Calculated properties

Calculations on rhombohedral Y2ZnTiO6 (R-3, no. 148) with HSE06 yield an elastic Debye temperature of 483.9 K.
With SOGGA11, we obtain for CrNi (P4/mmm) a lowest optical phonon at the zone centre (negative if imaginary) of 180.2 cm⁻¹.
Calculations on Hf10ZnCd (I4/mmm) with r2SCAN+SOC yield an energy of formation of -0.01 eV/atom.
Calculations on RbICl (P-1) with LDA (remark: doubtful) yield a volume of 35.8 Å³/atom.
Calculations on orthorhombic Re4CoNiSn6 (Immm, no. 71) with optPBE-vdW yield an energy of formation of 0.26 eV/atom.
Calculations on monoclinic NbVB8 (C2/m, no. 12) with HSE06 yield a density of states within about 0.2 eV of the Fermi level of 0.255 states/eV per atom.
With HSE06, we obtain for cubic Zr6RhSn (Pm-3, no. 200) a computed band gap of 0.00 eV.
Calculations on tetragonal Nb2CrZn (P4/mmm, no. 123) with PET-OMat-S (machine-learned potential) (remark: without LO-TO splitting) yield a top optical phonon of 263 cm-1.
Calculations on rhombohedral InBPSb (R3m, no. 160) with HSE06 yield an energy of formation of 0.23 eV/atom.
Calculations on CaZn2PBr3 (Pm) with evGW0@r2SCAN yield a computed band gap of 3.51 eV.
With B3LYP, we obtain for trigonal Zr2S3Se (P-3m1, no. 164) a computed smallest direct gap of 1.951 eV.
Calculations on Pb3ZnSe4 (Amm2) with vdW-DF2 yield a volume of 32.3 Å³/atom.